Simulation summary

| formula | symmetry | case | method | remark | result |
|---|---|---|---|---|---|
| amorphous SiO2 with 4.1 OH per nm² | - | band of the umbrella of CH3 bonded to Si (2 modes per cell) at the reacting site after the step O-H* + O-SiMe2(NMe2)* → (O)2SiMe2* + HNMe2 (earlier: SiMe2(NMe2)2 binds at O-H and loses NMe2 as HNMe2), 1.5 nm² cell | r2SCAN+rVV10 | not checked against measurements; one small patch, and a learned potential made the glass; the product may have lower forms | IR band intensity per simulation cell (electric field along the surface normal) 33 km/mol |
| amorphous Al2O3 with 7.2 OH per nm² | - | reaction [C6H5N]H* + MoO2Cl2 → [C6H5N]MoO2Cl* + HCl at a full inhibitor layer of aniline (bound by aniline + OH* → C6H6N* + H2O; 4.5 per nm²), less one molecule per cell,, 1.11 nm² cell | optB88-vdW//r2SCAN+rVV10 | not checked against measurements; one patch of a glass that a learned potential made; the slab has a lower form | energy of the transition state with respect to the separated reactants 0.07 eV; activation barrier from the adsorbed state 0.74 eV; final-state energy with products adsorbed, relative to reactants at infinite separation -0.35 eV; reaction energy to the fully separated products, referenced to the separated reactants -0.14 eV |
| non-crystalline InGaZnO4 formed by cooling at 3 kelvin per picosecond | - | Zn atom (bonded to 5 O; 2.83 Å from the defect) at an O vacancy (charge +2; the missing O was bonded to 1 In, 1 Ga and 1 Zn; nearest metals Zn at 2.3 Å, Zn at 2.8 Å, Ga at 3.0 Å, Ga at 3.0 Å and In at 3.2 Å) | HSE06 on r2SCAN geometries | such values missed their lab check; a learned potential made the glass | zinc-67 quadrupolar coupling C_Q 11.9 MHz |
| wurtzite-phase GaN | - | stress-free, lowest unconstrained path found for polarization reversal in 48 formula units | r2SCAN+rVV10 | not checked against measurements | transition-state energy for polarization switching, relative to the initial polar state 126.2 meV per formula unit |
| 4H-silicon carbide | - | O–P complex (O_C–P_C), 4H polytype, charge +1, on the C site with 4 Si at 1.89 Å, atom: Si with 2 C at 1.86 to 1.87 Å, 1 P at 2.24 Å, 1 O at 2.35 Å and 1 Si at 2.51 Å, 2.2 Å from the defect | PBEsol ΔSCF on r2SCAN geometries | such values missed their lab check; the frozen core may make Si's shifts 10 to 20% too large | Si 2p BE shift referenced to the same crystallographic site in the pristine host 0.03 eV; Si 2p core-level binding energy shift relative to the average over Si sites in the perfect crystal 0.05 eV |
| gaseous TeHCl | - | - | PBE0-D3(BJ) | - | permanent electric dipole moment 1.75 D; E_HOMO -6.65 eV; calculated frontier orbital energy gap 4.06 eV; zero-point correction 19.1 kJ mol⁻¹; S° at T = 298 K 273 J/(mol K); strongest infrared absorption peak, harmonic wavenumber 2141 cm^-1 |
| monoclinic gallium oxide | - | C–H complex (C_O–H_i), charge +3, at a 3-fold site of O, C1 but nearly Cs symmetry, local vibrational mode: the highest of 5, mainly a stretch of C-H | r2SCAN meta-GGA | - | single-mode anharmonic fundamental ν_01 2935 cm^-1; anharmonic first-overtone frequency 5746 cm^-1; anharmonic fundamental frequency with H replaced by D 2179 cm^-1; anharmonic isotopic frequency ratio ν_H/ν_D 1.347; anharmonic frequency shift relative to the harmonic value -4.1 % |
| elementary step cyclo[CCCH2CH2CHCHCH2CH2]* + O* -> cyclo[CCCH2CH2CHCHCH2CH]* + OH* on the Ru(0001) surface | - | - | optB88-vdW//rev-vdW-DF2 | the same calculation in rev-vdW-DF2 missed its lab check | activation barrier with respect to the separately adsorbed reactants 1.54 eV |
| ionizing collision of an electron with a free CHF2O molecule producing COF2 + H⁺ + 2e | - | parent molecule: difluoromethoxy radical | CCSD(T)//ωB97X-D3(BJ) | not checked against measurements | thermodynamic energy threshold E_thr at 0 K 13.76 eV |
| an O vacancy in amorphous In-Ga-Zn oxide (In:Ga:Zn = 3:1:1) | - | 168-atom sample no. 2 | HISS + transition-state theory with r2SCAN prefactors | a learned potential made the glass; not checked against measurements | activation energy for defect diffusion (charge +2, 100–400 °C) 1.60 eV; log10 of the diffusion pre-exponential factor D_0 in cm²/s, charge state +2, 100 to 400 °C -1.4 |
| a single Ta adatom on bare TiN(111), ending in Ti | - | - | transition-state theory on rev-vdW-DF2 | the same calculation in r2SCAN+rVV10 missed its lab check on barriers | surface-diffusion hop rate per path, lowest-barrier direction, 25 °C 3.7e+08 s⁻¹; surface-diffusion hop rate per path, lowest-barrier direction, 100 °C 2e+09 s⁻¹; surface-diffusion hop rate per path, lowest-barrier direction, 250 °C 1.4e+10 s⁻¹; surface-diffusion hop rate per path, lowest-barrier direction, 400 °C 4e+10 s⁻¹ |
| gas-phase reaction BCl2(OH) → BCl(OH) + Cl | - | - | ωB97M(2)//PBE0-D3(BJ) | not checked against measurements | bond dissociation enthalpy, ΔH_298 503.1 kJ mol⁻¹ |
| monoclinic HfO2 | P21/c | Si on Hf's site, charge -1, spin 1/2, about C1 symmetry, nucleus: O with 3 Hf at 2.05 to 2.15 Å, 2.74 Å from the atom with the most spin | HSE06 hybrid DFT | - | isotropic ¹⁷O hyperfine constant A_iso -30.0 MHz; anisotropic ¹⁷O hyperfine coupling constant b (A∥ = a + 2b) -2.96 MHz; oxygen-17 quadrupole coupling constant (QCC) -0.83 MHz; EFG asymmetry (V_xx − V_yy)/V_zz 0.45; net unpaired spin inside the atomic Voronoi polyhedron 0.036 electrons; spin-up minus spin-down s occupation in the atom's PAW sphere 0.003 electrons |
| ring → chain transition of a C6 cluster adsorbed on the (110) face of Mo | - | chain-C6: a chain of bare carbon atoms, ring-C6: a ring of bare carbon atoms | rev-vdW-DF2 | this method missed its lab check; the saddle has no imaginary mode on a rigid slab; the barrier may be too low, as DFT didn't follow the whole path | activation energy from the adsorbed reactant 0.75 eV |
| zinc-blende indium arsenide | - | Ca substituting for In (Ca_In), [defect] = 1×10²⁰ cm⁻³, q = -1, ignoring scattering from mobile carriers | PBEsol (partly with r2SCAN force constants) + T-matrix and Boltzmann transport | the same calculation in r2SCAN missed its lab check on dopants that give free carriers; the defect's scattering is probably a little low; the host's gap nearly or wholly closes in this functional | lattice thermal conductivity κ_L at room temperature for a boundary mean free path of 20 nm 2.45 W/m·K; lattice thermal conductivity κ_L at room temperature for a boundary mean free path of 100 nm 4.20 W/m·K; lattice thermal conductivity κ_L at room temperature for a boundary mean free path of 1000 nm 6.45 W/m·K |
| amorphous phase of In-Ga-Zn-O with 2:1:2 cation stoichiometry | - | In atom (neighbours O at 2.08, 2.09, 2.13, 2.27 and 2.33 Å; nearest metal Zn at 2.93 Å; 2.43 Å from the defect) at an O vacancy (charge +1; the missing O was bonded to 3 In and 1 Ga; nearest metals Ga at 1.8 Å, In at 2.4 Å, In at 2.4 Å, In at 2.5 Å and Ga at 3.6 Å) | LAK on r2SCAN geometries | not checked against measurements; a learned potential made the glass; the isotropic part lacks core polarization; this form is never the stable one in HSE06 | ¹¹⁵In isotropic hyperfine coupling constant -3.5 MHz; ¹¹⁵In hyperfine coupling tensor principal component (smallest in magnitude) -9.0 MHz; middle eigenvalue of the In-115 hyperfine matrix (ordered by magnitude) 9.2 MHz; ¹¹⁵In hyperfine coupling tensor principal component (largest in magnitude) -10.5 MHz |
| zinc-blende GaAs | F-43m | N on As's site, neutral | r2SCAN meta-GGA | - | interatomic separation r(N-Ga) for the 4 Ga atoms closest to N 2.07 angstrom; spring constant along the N–Ga axis for each of the 4 nearest Ga atoms 3.8 eV/Å² |
| Ti substituting for Si at the coincidence interface of C54 TiSi2(001) with Si-terminated 3C-SiC(111) | - | substituting on the most open Si site, one antisite atom per 0.59 nm², matched at 3:7 surface cells, rotated by 10.7°, SiC strained by 1.6% and 1%, with a the shortest axis and c the longest | r2SCAN meta-GGA | not checked against measurements; an idealized interface, with no sites tried inside the SiC | E_seg relative to a substitutional site in bulk TiSi2 (negative if bound) -2.12 eV |
| SiHI2_ad on the Si termination of tetragonal MoSi2(112) already bearing O adatoms at an areal density of 12.1 nm⁻² | - | 1.24 nm² of surface per periodic cell | optB88-vdW//rev-vdW-DF2 | the same calculation in rev-vdW-DF2 missed its lab check on clean surfaces; the surface itself rearranges; an adsorbed state may be short-lived; the layer has a lower arrangement that the search missed; may include a further rebuilding of the surface | E_ads − E_ads(clean surface), positive if weaker 0.46 eV |
| a-Si3N4 with 4.3 NH2/nm² and 4.3 NH/nm² | - | reaction N-H* + HfCp(NMe2)3 → N-Hf(C5H5)(NMe2)2* + HNMe2 (HfCp(NMe2)3 = (cyclopentadienyl)tris(dimethylamido)hafnium) at a full inhibitor layer of 2,2,6,6-tetramethyl-3,5-heptanedione (enol) (bound by Hthd + NH2* → C11H19O2* + NH3; 1.7 per nm²), less one molecule per cell,, cell footprint 1.16 nm² | r2SCAN+rVV10 | one patch of a glass that a learned potential made; the reference layer relaxed to a lower form; the slab has a lower form | shorter active H-N distance in the transition state 1.29 angstrom; longer reacting H-N distance at the transition state 1.30 angstrom; shorter active Hf-N distance in the transition state 2.21 angstrom; longer reacting Hf-N distance at the transition state 2.57 angstrom |
| tetragonal P42/nmc HfO2 with In and Ta substituting 3.12% and 3.12% of the cations, respectively | - | fully relaxed, single Hf30InTaO64 SQS | GGA-PBEsol | the same calculation in r2SCAN+rVV10 missed its lab check; the tetragonal cell has distorted in this method | energy above the polar orthorhombic phase (Pca2_1) 69.2 meV per formula unit |
| SiBrCH3(ads) → CH3(ads) + SiBr(ads) on C49-TiSi2(021) (Si termination, a < c < b) | - | - | harmonic transition-state theory on rev-vdW-DF2 | this method missed its lab check on barriers | log10 k_fwd (s⁻¹) at 200 °C -0.2; log10 k_fwd (s⁻¹) at 300 °C 2.1; log10 k_fwd (s⁻¹) at 400 °C 3.7; log₁₀(k_−1/s⁻¹), reverse step, per site with θ = 1 for each reacting adsorbate, T = 300 °C -1.9 |
| elementary step CH2CN* + * → CHCN* + H* on Ni(111) | - | - | optB88-vdW//rev-vdW-DF2 | the same calculation in rev-vdW-DF2 missed its lab check | activation energy from the adsorbed reactant 0.93 eV |
| gaseous Mo(O)Et | - | name: ethyloxomolybdenum | ωB97M-V//ωB97X-D3(BJ) | not checked against measurements; a ground state's spin is unsure | adiabatic ionisation potential (AIP) for forming the rearranged cation 7.03 eV; adiabatic electron affinity (EA_a) 1.03 eV; negative-ion vertical detachment energy 1.07 eV |
| zinc-blende Si0.5Ge0.5 | F-43m | migration of the Mn interstitial, an ordered alloy, path: the lowest for long-range travel, charge +1 | GGA-PBEsol | not checked against measurements | minimum eigenvalue of ΔP_ij = P_ij(saddle) − ⟨P_ij(ground state)⟩, averaged over orientations, P being the elastic dipole tensor (positive for expansion) 2.0 eV; intermediate principal component of the activation elastic dipole, saddle point minus orientation-averaged ground state (positive if it expands the crystal) 2.6 eV; ΔP_max, largest principal elastic dipole of the transition state after subtracting the orientation-averaged ground-state dipole (positive for dilatation of the crystal) 5.4 eV |
| free pair of neutral nitrogen and neon atoms | - | lowest-energy electronic solution found, head-on encounter, energy as E_CM | scalar-relativistic PBE0 | not checked against measurements | minimum interatomic separation R_min in a collision at 1 eV 1.862 angstrom; minimum interatomic separation R_min in a collision at 3 eV 1.576 angstrom; minimum interatomic separation R_min in a collision at 10 eV 1.101 angstrom; minimum interatomic separation R_min in a collision at 30 eV 0.835 angstrom; minimum interatomic separation R_min in a collision at 100 eV 0.612 angstrom; minimum interatomic separation R_min in a collision at 300 eV 0.4359 angstrom |
| hexagonal La2O3 | P-3m1 | N on O's site next to a vacancy of La, charge +1, spin 1/2, on the O site with 4 La at a mean 2.39 Å, about C1 symmetry, nucleus: La with 7 O at 2.35 to 2.61 Å and 1 N at 2.96 Å, 2.96 Å from the atom with the most spin | HSE06 hybrid DFT | the isotropic part lacks core polarization | A_iso(¹³⁹La) 25.4 MHz; anisotropic ¹³⁹La hyperfine coupling constant b (A∥ = a + 2b) 1.71 MHz |
| gas-phase silylation reaction Zn(C2H5)2 + SiHCl3 → Zn(SiCl3)(C2H5) + C2H6 | - | - | transition-state theory with Eckart tunneling on r2SCAN-D4//ωB97X-D3(BJ) | not checked against measurements | log₁₀ of the rate coefficient in cm³ molecule⁻¹ s⁻¹ at 100 °C in the high-pressure limit -31.0; log₁₀ of the rate coefficient in cm³ molecule⁻¹ s⁻¹ at 200 °C in the high-pressure limit -27.7; log₁₀ of the rate coefficient in cm³ molecule⁻¹ s⁻¹ at 300 °C in the high-pressure limit -25.5; log₁₀ of the rate coefficient in cm³ molecule⁻¹ s⁻¹ at 400 °C in the high-pressure limit -23.9 |
| surface reaction NiCl2(ads) + SiH3(ads) → NiCl(ads) + SiH3Cl(ads) on Ni/Si-terminated NiSi(111) | - | - | harmonic transition-state theory on optB88-vdW//rev-vdW-DF2 | the same calculation in rev-vdW-DF2 missed its lab check on barriers; a lower minimum lies just before the saddle; further bonds break past the saddle | base-10 logarithm of the per-site forward rate constant in s⁻¹ at 200 °C and unit coverages 7.7; base-10 logarithm of the per-site forward rate constant in s⁻¹ at 300 °C and unit coverages 8.6; base-10 logarithm of the per-site forward rate constant in s⁻¹ at 400 °C and unit coverages 9.1 |
| amorphous phase of In-Ga-Zn-O with 1:1:2 cation stoichiometry | - | O atom (bonded to 1 In, 1 Ga and 2 Zn at 1.89 to 2.15 Å), quenched structure 5, no defects | r2SCAN meta-GGA | such values missed their lab check; a learned potential made the glass | ¹⁷O quadrupole coupling constant (C_Q) -3.03 MHz; electric-field-gradient (EFG) asymmetry η 0.46 |
| free pair of neutral sodium and chlorine atoms | - | different orbitals for different spins, lowest state found | scalar-relativistic MP2 | unlike r2SCAN's | number of excess majority-spin electrons at a distance of 0.125 Å 2; number of excess majority-spin electrons at a distance of 0.15 Å 2; number of excess majority-spin electrons at a distance of 0.2 Å 2; number of excess majority-spin electrons at a distance of 0.25 Å 2; number of excess majority-spin electrons at a distance of 0.3 Å 2; number of excess majority-spin electrons at a distance of 0.45 Å 0.00 |
| gas-phase dissociative electron attachment e⁻ + AsHPh → AsH⁻ + Ph | - | - | CCSD(T)//ωB97X-D3(BJ) | not checked against measurements | thermodynamic energy threshold E_thr at 0 K 2.02 eV |